DFT results

Formula & System & Method & Remark & Result \\
\hline
a free-standing (001) film of 6 cation layers cut from polar orthorhombic (Pca21) ZrO2 & polar axis c, with 1 × (O replaced by N on the positive face and H⁺ added on the negative face) per 27 Å² cell & one-shot HSE06 on r2SCAN+rVV10 orbitals and geometries & not checked against measurements; rough, as the bare film leaves this phase & energy change relative to the clean slab per surface charge pair added, with NH$_3$ uptake and H$_2$O release (negative if favourable) 2.327 eV \\
Pca2_1 Hf$_{0.5}$Zr$_{0.5}$O$_2$ (011) slab in vacuum (8 cation layers) & polar axis c, Hf and Zr in alternate planes, with 2 × (F⁻ added on the positive face and O replaced by F on the negative face) per 37 Å² cell, faces named by its polarization as cut & PBEsol on r2SCAN+rVV10 geometries & not checked against measurements; the film left that phase as it relaxed, and what it became depends on the search; rough, as the bare film leaves this phase & energy change relative to the clean slab per surface charge pair added, with HF uptake and H$_2$O release (negative if favourable) -1.526 eV \\